DFT results

* Nb₃S₄Se₂, freestanding sheet: PW91 density of states within about 0.2 eV of the Fermi energy 0.914 states/eV per atom
* CoOsSb₄ (P2/m, monoclinic), +2% (001) biaxial strain: PBE (remark: doubtful) density of states within about 0.2 eV of the Fermi energy 0.208 states/eV per atom
* B2 TiCu (Pm-3m), started as P4/mmm: PBE (remark: doubtful) density of states within about 0.2 eV of the Fermi energy 0.802 states/eV per atom, spin polarisation of the electronic states near the Fermi level -4.04 %
* NbSnS4, sheet: RPBE density of states within about 0.2 eV of the Fermi energy 0.454 states/eV per atom
* NiRh2 (I4/mmm), on the lattice of NiCu2: WC density of states within about 0.2 eV of the Fermi energy 1.408 states/eV per atom, mean Fermi velocity ⟨vF⟩ 4.054 10⁵ m/s
* WTaSe₄ (P6̄m2, hexagonal): LDA density of states within about 0.2 eV of the Fermi energy 0.440 states/eV per atom
* FePtNi2 (P-6m2): PBE density of states within about 0.2 eV of the Fermi energy 1.059 states/eV per atom, mean Fermi velocity ⟨vF⟩ 2.965 10⁵ m/s, spin polarisation of the electronic states near the Fermi level -65.36 %, highest spin magnetic moment among all atomic sites 2.720 μB
* SnSi₂CGe₂ (Cm, monoclinic): PBE density of states within about 0.2 eV of the Fermi energy 0.171 states/eV per atom
* GaLaSe₃ (Imma, orthorhombic): PBE (remark: doubtful) density of states within about 0.2 eV of the Fermi energy 0.102 states/eV per atom
* 1T-titanium diselenide (P3̄m1, trigonal): LDA density of states within about 0.2 eV of the Fermi energy 0.329 states/eV per atom, mean Fermi velocity ⟨vF⟩ 4.248 10⁵ m/s
* BaSrFeBiSe6 (F-43m): PBE density of states within about 0.2 eV of the Fermi energy 0.887 states/eV per atom, spin polarisation of the electronic states near the Fermi level -18.25 %, highest spin magnetic moment among all atomic sites 2.687 μB
* SnTaSe₃Te (P3m1, trigonal): r²SCAN+rVV10 density of states within about 0.2 eV of the Fermi energy 0.676 states/eV per atom
* fluorite-type nickel disilicide: PBE density of states within about 0.2 eV of the Fermi energy 0.302 states/eV per atom, mean Fermi velocity ⟨vF⟩ 6.913 10⁵ m/s, Hill shear modulus 48.82 GPa, Young's modulus (Voigt–Reuss–Hill average) 131.5 GPa, C11 180.8 GPa, C12 124.8 GPa
* niobium monoxide (NbO) (Pm3̄m, cubic): r2SCAN density of states within about 0.2 eV of the Fermi energy 0.333 states/eV per atom, Hill shear modulus 159.1 GPa, Young's modulus (Voigt–Reuss–Hill average) 396.5 GPa, C11 563.1 GPa, C12 108.4 GPa, C44 124.9 GPa
* AgZr₂ (I4/mmm, tetragonal), at p = 1.5 GPa: LAK density of states within about 0.2 eV of the Fermi energy 0.528 states/eV per atom, mean Fermi velocity ⟨vF⟩ 4.530 10⁵ m/s
* GeSi₃C₃Sn (Cm, monoclinic), +1.5% (001) biaxial strain: r2SCAN density of states within about 0.2 eV of the Fermi energy 0.037 states/eV per atom, energy difference ΔE with respect to the unstrained lattice 5.967 meV atom⁻¹, mean biaxial stress (tension positive) 4.557 GPa
* FeNbS4 (P-6m2), +4.5% biaxial strain in the (0001) plane, other dimensions held: vdW-DF2 density of states within about 0.2 eV of the Fermi energy 0.807 states/eV per atom, spin polarisation of the electronic states near the Fermi level -25.72 %, highest spin magnetic moment among all atomic sites 1.841 μB
* CFTS (Cu₂FeSnS₄) (I4̄2m, tetragonal): LDA density of states within about 0.2 eV of the Fermi energy 0.451 states/eV per atom, spin polarisation of the electronic states near the Fermi level -31.58 %, highest spin magnetic moment among all atomic sites 2.743 μB
* SbFeO₃ (R3c, rhombohedral): PBEsol (remark: not the ground state) density of states within about 0.2 eV of the Fermi energy 0.525 states/eV per atom, spin polarisation of the electronic states near the Fermi level -45.60 %
* Ni₃Pd (Pmmm, orthorhombic): PBEsol density of states within about 0.2 eV of the Fermi energy 1.634 states/eV per atom, mean Fermi velocity ⟨vF⟩ 2.238 10⁵ m/s, spin polarisation of the electronic states near the Fermi level -79.85 %, highest spin magnetic moment among all atomic sites 0.773 μB
* Al₆Ru₃Ti (Amm2, orthorhombic), +1% (010) biaxial strain: r²SCAN+rVV10 density of states within about 0.2 eV of the Fermi energy 0.349 states/eV per atom
* NbW2Mo2 (Fmmm), -1% biaxial strain in the (100) plane: PBEsol density of states within about 0.2 eV of the Fermi energy 0.490 states/eV per atom, energy difference ΔE with respect to the unstrained lattice 5.479 meV atom⁻¹, mean biaxial stress (tension positive) -5.398 GPa
* face-centered cubic thallium, strained +4.5% in shear between [001] and [110]: rSCAN density of states within about 0.2 eV of the Fermi energy 0.512 states/eV per atom, mean Fermi velocity ⟨vF⟩ 12.07 10⁵ m/s
* CuTa (R3̄m, rhombohedral): PBE density of states within about 0.2 eV of the Fermi energy 0.770 states/eV per atom, mean Fermi velocity ⟨vF⟩ 5.314 10⁵ m/s, energy relative to the P63/mmc phase -340.8 meV atom⁻¹